r2SCAN meta-GGA gives BiAg₂NaBrCl₅ (space group P1) an electron effective mass m* of 1.10 m_0.
vdW-DF3-opt1 gives BaSeS (space group Cmcm) an electron effective mass m* of 0.57 m_0.